First-principles data

Formula	Space group	Case	Method	Remark	Result
NbW2MoS8	P1	Ta substituting for W (site 1 of 2), 1 in 6	r²SCAN+D3(BJ)	-	N(E) within ~0.4 eV of EF 0.308 states/eV per atom
TiIr(010) surface	Cmcm	t_film = 12.2 Å	WC	-	N(E) within ~0.4 eV of EF 1.007 states/eV per atom
Pd13Te3	Fd-3m	tellurium-site bromine (site 2 of 2), site fraction 1/6	BEEF-vdW	-	N(E) within ~0.4 eV of EF 0.631 states/eV per atom
MgAu5Bi	P4/mmm	neutral gold-on-bismuth antisite, cell size N_atoms = 28	OFR2	-	N(E) within ~0.4 eV of EF 0.360 states/eV per atom
AuCu4Sn	F-43m	Ga substituting for Sn, 1 in 4	r²SCAN+SOC	-	N(E) within ~0.4 eV of EF 0.356 states/eV per atom
TiWSi	Pnma	neutral silicon-on-tungsten antisite, cell size N_atoms = 24	r²SCAN	-	N(E) within ~0.4 eV of EF 0.440 states/eV per atom
LiRuO3	C2/m	neutral ruthenium-on-lithium antisite, cell size N_atoms = 30	optB88-vdW	-	N(E) within ~0.4 eV of EF 0.533 states/eV per atom
Mn2AlSi	P4/mmm	-	r²SCAN+rVV10	-	N(E) within ~0.4 eV of EF 0.673 states/eV per atom; spin polarization around the Fermi energy -71.66 %; largest on-site spin moment 1.442 μ_B
Zr4BN2	Cmcm	-	MGGAC	-	N(E) within ~0.4 eV of EF 0.376 states/eV per atom
CaNi2Ga	P63/mmc	-	SCAN+rVV10	-	N(E) within ~0.4 eV of EF 0.593 states/eV per atom
Hf6TiMoC6N2	Imm2	-	WC	-	N(E) within ~0.4 eV of EF 0.303 states/eV per atom
MgNi3PdAg4	Imm2	-	r²SCAN	-	N(E) within ~0.4 eV of EF 0.684 states/eV per atom; spin polarization around the Fermi energy -48.67 %; largest on-site spin moment 0.542 μ_B; mixing energy relative to MgPd4Ag4 and MgNi4Ag4 in the I4/mmm structure 11.31 meV atom⁻¹
Hf4Co7Ge6	Im-3m	Pt substituting for Ge, 1 in 12	HSE06	-	N(E) within ~0.4 eV of EF 0.195 states/eV per atom
BaPdGa6	P4/mmm	In substituting for Pd, 1 in 4	rev-vdW-DF2	-	N(E) within ~0.4 eV of EF 0.314 states/eV per atom
Ti3ZnO	Cmcm	-	vdW-DF3-opt2	-	N(E) within ~0.4 eV of EF 0.750 states/eV per atom
NbMoN2	P63/mmc	-	HSE06	-	N(E) within ~0.4 eV of EF 0.208 states/eV per atom
Co2HfSi2	I4/mmm	cobalt-site arsenic, site fraction 1/10	r²SCAN+rVV10	-	N(E) within ~0.4 eV of EF 0.509 states/eV per atom
Mg2AgGa8	Cmmm	Sn substituting for Ga (site 3 of 3), 1 in 24	r²SCAN+D3(BJ)	-	N(E) within ~0.4 eV of EF 0.331 states/eV per atom
NbMo3S3Se5	Cm	-	r²SCAN-L	-	N(E) within ~0.4 eV of EF 0.343 states/eV per atom
MgRu2Ge2	P4/mbm	neutral magnesium-on-germanium antisite, cell size N_atoms = 30	optB88-vdW	-	N(E) within ~0.4 eV of EF 0.404 states/eV per atom
Ni6In2BiSb	P-6m2	neutral carbon interstitial defect, cell size N_atoms = 30	r²SCAN	-	N(E) within ~0.4 eV of EF 0.533 states/eV per atom
La9AlSn2	P4/mmm	tin-site indium, site fraction 1/4	r²SCAN+D3(BJ)-ATM	-	N(E) within ~0.4 eV of EF 1.129 states/eV per atom
CrV2MoO6	R3	molybdenum-site aluminum, site fraction 1/4	PBEsol	not the ground state; doubtful: the cell isn't fully relaxed	N(E) within ~0.4 eV of EF 0.494 states/eV per atom; spin polarization around the Fermi energy 35.21 %; total spin magnetic moment of the cell 14.27 μ_B; largest on-site spin moment 2.117 μ_B
ScCu4P2	P42/mnm	neutral scandium-on-copper antisite, cell size N_atoms = 28	HISS	-	N(E) within ~0.4 eV of EF 0.187 states/eV per atom
V11Mo	Immm	-	PBEsol	-	N(E) within ~0.4 eV of EF 1.505 states/eV per atom; shear modulus (VRH average) 45.24 GPa; Young's modulus (Voigt–Reuss–Hill average) 126.4 GPa; Hill-averaged Poisson ratio 0.397; polycrystalline longitudinal sound velocity 6.180 km s⁻¹; vt (polycrystal) 2.558 km s⁻¹
CoTeBr	Pmmn	neutral bromine-on-tellurium antisite, cell size N_atoms = 24	HSE06	-	N(E) within ~0.4 eV of EF 0.208 states/eV per atom; spin polarization around the Fermi energy -7.92 %; total spin magnetic moment of the cell 3.096 μ_B; largest on-site spin moment 1.078 μ_B
MgYbGa4	P-6m2	ytterbium-site calcium, site fraction 1/6	r²SCAN	doubtful	N(E) within ~0.4 eV of EF 0.913 states/eV per atom
Ta7NbC8	P2/m	B substituting for C (site 4 of 4), 1 in 16	SG4	-	N(E) within ~0.4 eV of EF 0.315 states/eV per atom
pentacopper silicide	Cm	neutral copper vacancy defect (site 1 of 5), cell size N_atoms = 36	HISS	-	N(E) within ~0.4 eV of EF 0.214 states/eV per atom
TaNb3C2	Pmn21	-	r²SCAN+rVV10	-	N(E) within ~0.4 eV of EF 0.308 states/eV per atom
ZrAl2Si	I4/mmm	aluminum-site cadmium, site fraction 1/18	PBEsol	-	N(E) within ~0.4 eV of EF 0.358 states/eV per atom
CsCl-type CaHg	-	mercury-site gallium, site fraction 1/16	PBEsol	-	N(E) within ~0.4 eV of EF 0.579 states/eV per atom